First-principles data

compound	space group	case	functional	remark	result
perovskite SrTiO$_3$ with 1 Sr replaced by Ca and 1 Ti by Hf in a supercell of 8 formula units	-	one SQS realization, zero-stress geometry, s.g. P1, a ≤ b ≤ c in pseudocubic notation	PBEsol	not checked against measurements	lattice constant a 3.907 Å; lattice constant b 3.909 Å; lattice constant c 3.913 Å; volume per formula unit 59.78 Å³
ZnInGaO4	R3m	Ir on Zn's site, ordered model, charge +3, no free-carrier scattering, averaged over directions	r2SCAN + T-matrix and Boltzmann transport	this method missed its lab check on dopants that give free carriers; the defect's scattering is probably a little low; the real, disordered material conducts heat much less well	threshold defect concentration (lowering the lattice thermal conductivity at 300 K by 10%) 1.4e+19 cm⁻³; threshold defect concentration (lowering the lattice thermal conductivity at 300 K by 50%) 3.1e+20 cm⁻³
H-covered AlN(0001)-2×2 with N adatoms	-	reaction B(C2H5)3(g) + H* → B(C2H5)2* + C2H6(g) (exchange with a surface group; the molecule's C atom bonds to the surface group's H atom, and the rest of the molecule stays on the surface) at a surface N adatom, 1.00 nm² supercell	r2SCAN+rVV10	-	change in the cell's outward dipole (after the step, with any gaseous product gone, from the surface before the step) -0.07 e Å
Rh	Fm-3m	cleavage along a (111) plane doped with Nb at Rh sites, Nb coverage 4.0 atoms nm⁻² or 1 per 4 primitive 1×1 cells, no net cell charge, cleavage through a 2.19 Å interlayer gap	r2SCAN+rVV10 on r2SCAN geometries	not checked against measurements; r2SCAN probably overstates the clean faces' magnetism	relaxed work of separation (both faces together) 5.52 J/m²
Si(111)-(2×2) adatom/rest-atom model + 2.0 HBr/nm² (adsorbed on the bare surface)	-	1.53 nm² surface cell	r2SCAN+rVV10	a rebuilt layer, which a real surface needn't reach; from a provisional projection	mean Br-Si ICOHP (added Br bonded to 1 Si) -6.28 eV; mean Br-Si bond order ICOBI (added Br bonded to 1 Si) 0.89
bilayer of a-HfO$_2$ on top of a-In$_3$GaZn$_2$O$_8$	-	Zn atom (bonded to 4 O at 1.86 to 2.02 Å; 2.0 Å from the defect's centre; 1.9 Å into the amorphous In3GaZn2O8 from the interface) at N on O's site with added H (charge +5; spin moment 1 μB; 1.8 Å into the amorphous In3GaZn2O8 from the interface) in a stack	r2SCAN ΔSCF on HSE06 geometries	atoms' shifts narrowly missed their lab check; one small model of the interface; the mean of any spin-split line; includes a wider rearrangement of the stack; atoms move off their sites	core-level Zn 2p binding-energy shift (relative to the same atom without the defect) 1.18 eV
amorphous ternary oxide containing indium and gallium in a mole ratio of 3 to 1	-	H atom (neighbours Ga at 1.54 Å (which has 3 O); nearest O at 2.26 and 2.53 Å) at an O vacancy with one H 3.9 Å away (charge 0; as H on metal; the missing O was bonded to 1 In and 2 Ga; the metals nearest to the vacant site are Ga at 1.4 Å, In at 2.2 Å, In at 2.5 Å, In at 2.6 Å and In at 3.6 Å)	LAK on r2SCAN geometries	not checked against measurements; a learned potential made the glass; this form is never the stable one in HSE06	isotropic ¹H hyperfine coupling 15.1 MHz; principal ¹H hyperfine value (smallest in size) 13.6 MHz; principal ¹H hyperfine value (middle in size) 14.6 MHz; principal ¹H hyperfine value (largest in size) 17.3 MHz
hydroxylated (-111)-oriented monoclinic HfO$_2$ surface with 2.3 × 10¹⁴ terminal and 2.3 × 10¹⁴ bridging OH per cm²	-	band of the bend of OH bonded to Hf and Zr (the higher in wavenumber of 2 such; one mode per cell) at the reacting site after the step O-H* + ZrCl4 → O-ZrCl3* + HCl, cell area 1.3 nm²	rev-vdW-DF2	such values missed their lab check in r2SCAN+rVV10; the product may have lower forms	harmonic wavenumber 756 cm-1
reaction SiI* + H* → HI* + Si* on Mo/Si-terminated tetragonal MoSi2(110)	-	-	harmonic transition-state theory on optB88-vdW//rev-vdW-DF2	the same calculation in rev-vdW-DF2 missed its lab check on barriers; no saddle was found on the path	log10 of the forward rate constant in s⁻¹ (200 °C, per site at unit coverages) -3.1; log10 of the forward rate constant in s⁻¹ (300 °C, per site at unit coverages) -0.1; log10 of the forward rate constant in s⁻¹ (400 °C, per site at unit coverages) 2.1; log10 of the backward rate constant in s⁻¹ (300 °C, per site at unit coverages) 7.4
monoclinic O$_2$Zr	P2$_1$/c	$\mathrm{Nb_{Zr}}$ center, charge 0, spin 1/2, about C1 symmetry, nucleus: O with 3 Zr at 2.16 to 2.28 Å and 1 Nb at 2.17 Å, 2.17 Å from the atom with the most spin	PBEsol on HSE06 geometries	-	isotropic ¹⁷O hyperfine coupling a 2.16 MHz; axial ¹⁷O hyperfine coupling b (A∥ = a + 2b) -3.55 MHz; quadrupole coupling eQVzz/h of ¹⁷O -1.08 MHz; net spin on the atom (in its Voronoi cell) 0.034 electrons
α-cristobalite SiO2(101) with 4.9 single silanols per nm²	-	reaction O-Ta(NMe2)4* → O-Ta(NMe2)2(NMeCH2)* + HNMe2 (hydrogen transfer between ligands; following O-H* + Ta(NMe2)5 → O-Ta(NMe2)4* + HNMe2; the grafted Ta is bonded to one O of the surface), 1.63 nm² cell	transition-state theory on RPBE//r2SCAN+rVV10	not checked against measurements; a lower path may exist	log10 of the rate constant of crossing the barrier in s⁻¹ (100 °C) -5.0; log10 of the rate constant of crossing the barrier in s⁻¹ (200 °C) -1.2; log10 of the rate constant of crossing the barrier in s⁻¹ (300 °C) 1.3; log10 of the rate constant of crossing the barrier in s⁻¹ (400 °C) 3.0
gas-phase ion-pair formation e⁻ + AsH(NMe2) → AsH⁻ + NMe2⁺ (rearranged) + e⁻	-	-	PBE0-D3(BJ)//ωB97X-D3(BJ)	not checked against measurements	thermochemical threshold energy at 0 K 7.18 eV